Computed values

We ran HSE06 on r2SCAN geometries on a Zn atom (bonded to 4 O; 3.95 Å from the defect) at an O vacancy with one H 4.2 Å away (charge -1; as H on metal; the missing O was bonded to 2 In and 2 Zn; the metals nearest to the vacant site are In at 1.6 Å, Zn at 2.0 Å, Zn at 2.5 Å, In at 3.1 Å and Zn at 3.3 Å) in In-Zn-O in the amorphous phase (In:Zn at. ratio 1:2) (remark: such values missed their lab check; a learned potential made the glass; it may ionize in a larger cell; metals trap two of the electrons, and in HSE06 such forms are almost never as stable as charge +1) and found that its ⁶⁷Zn quadrupole coupling C_Q (eQV_zz/h) is 20.1 MHz. We ran r2SCAN on a Zn atom (bonded to 4 O; 3.40 Å from the defect) at an O vacancy (charge 0; the missing O was bonded to 1 In and 3 Zn; nearest metals Zn at 1.6 Å, Zn at 1.8 Å, Zn at 1.8 Å, In at 2.6 Å and Zn at 3.1 Å) in In-Zn-O in the amorphous phase (In:Zn at. ratio 1:3) (remark: such values missed their lab check; a learned potential made the glass) and found that its ⁶⁷Zn quadrupole coupling C_Q (eQV_zz/h) is -12.7 MHz and its quadrupolar asymmetry is 0.56. We ran LAK on r2SCAN geometries on a Zn atom (neighbours O at 1.91, 1.93, 1.95 and 2.05 Å; nearest metal Ga at 3.00 Å; 3.68 Å from the defect) at interstitial H (charge +1; as a hydroxyl; nearest metals Zn at 2.4 Å, Ga at 2.5 Å, In at 2.7 Å, In at 2.7 Å and In at 3.0 Å) in In-Ga-Zn oxide (amorphous, 5:1:6 metal atomic ratio) (remark: such values missed their lab check; a learned potential made the glass; includes a lasting rearrangement of the glass) and found that its ⁶⁷Zn quadrupole coupling C_Q (eQV_zz/h) is 20.3 MHz and its quadrupolar asymmetry is 0.43. When a Zn atom (bonded to 4 O; 3.46 Å from the defect) at an O vacancy (charge 0; the missing O was bonded to 2 In and 2 Zn; nearest metals In at 1.5 Å, Zn at 2.0 Å, In at 2.5 Å, Zn at 2.5 Å and Zn at 3.3 Å) in In-Zn-O in the amorphous phase (In:Zn at. ratio 1:5) is calculated with r2SCAN (remark: such values missed their lab check; a learned potential made the glass; includes a lasting rearrangement of the glass), the ⁶⁷Zn quadrupole coupling C_Q (eQV_zz/h) is 21.0 MHz and the quadrupolar asymmetry is 0.66. We ran HSE06 on r2SCAN geometries on a Zn atom (bonded to 4 O; 2.53 Å from the defect) at interstitial H (charge -1; as a hydroxyl; nearest metals Zn at 2.4 Å, Zn at 2.5 Å, Zn at 2.6 Å, Zn at 2.6 Å and Zn at 2.8 Å) in amorphous Ga-Zn oxide (Ga:Zn = 1:5) (remark: such values missed their lab check; a learned potential made the glass; it may ionize in a larger cell; metals trap two of the electrons, and in HSE06 such forms are almost never as stable as charge +1; includes a lasting rearrangement of the glass) and found that its ⁶⁷Zn quadrupole coupling C_Q (eQV_zz/h) is 26.3 MHz. We ran LAK on r2SCAN geometries on a Zn atom (with a share of the trapped electrons; neighbours O at 1.92, 2.04 and 2.14 Å; nearest metal Ga at 2.35 Å; 2.36 Å from the defect) at an O vacancy holding one H (charge -1; as H on metal; the missing O was bonded to 2 Ga and 1 Zn; nearest metals Ga at 1.8 Å, Ga at 1.8 Å, Zn at 2.4 Å, Zn at 3.0 Å and Zn at 3.3 Å) in Ga-Zn-O in the amorphous phase (Ga:Zn at. ratio 1:1) (remark: such values missed their lab check; a learned potential made the glass; metals trap two of the electrons) and found that its ⁶⁷Zn quadrupole coupling C_Q (eQV_zz/h) is -22.3 MHz and its quadrupolar asymmetry is 0.75. We ran LAK on r2SCAN geometries on a Zn atom (bonded to 4 O; to 5 O without the defect; 3.26 Å from the defect) at interstitial H (charge -1; as H on metal; nearest metals Zn at 1.7 Å, In at 1.8 Å, Zn at 2.7 Å, Zn at 2.8 Å and Zn at 3.0 Å) in In-Ga-Zn oxide (amorphous, 2:1:3 metal atomic ratio) (remark: such values missed their lab check; a learned potential made the glass; usually not the lowest form at this charge; includes a lasting rearrangement of the glass; the sign means little, as η is near 1) and found that its ⁶⁷Zn quadrupole coupling C_Q (eQV_zz/h) is 27.7 MHz. We ran r2SCAN on a Zn atom (bonded to 4 O; 3.38 Å from the defect) at an O vacancy holding two H (charge +2; as one H on metal and a hydroxyl; the missing O was bonded to 1 Ga and 2 Zn; nearest metals Ga at 1.9 Å, Zn at 2.0 Å, Zn at 2.5 Å, Ga at 3.3 Å and Zn at 3.4 Å) in In-Ga-Zn oxide (amorphous, 1:1:2 metal atomic ratio) (remark: such values missed their lab check; a learned potential made the glass) and found that its ⁶⁷Zn quadrupole coupling C_Q (eQV_zz/h) is 33.0 MHz and its quadrupolar asymmetry is 0.46.